Computed values

Within rev-vdW-DF2, the reaction O$_{3}$* → O$_{2}$* + O* on Ru(10-15) precovered with 0.6 p-cymene per nm² (1.69 nm² cell, cymene: p-cymene) (remark: this method missed its lab check on clean surfaces' barriers; the search may have missed a lower arrangement of the layer; no saddle, as the path falls straight to the products; a reactant or product has no intact minimum) is found to have an apparent barrier along the proposed path, referenced to the gas-phase reactant of -3.88 eV.